Computed values

tetragonal TiMoH$_{3}$ (P4/nmm, No. 129)
functional: DFT-r2SCAN
highest Γ-point phonon frequency without LO–TO splitting: 1354 cm^-1
minimum optical vibrational frequency: 129 cm^-1
vibrational frequency of hydrogen moving in phase with its own copies: 1240 cm^-1

rhombohedral BaSn(BO$_{3}$)$_{2}$ (R$\bar{3}$, No. 148)
functional: DFT-r2SCAN
density: 4.80 g/cm³
E$_{coh}$ per atom: 6.08 eV/atom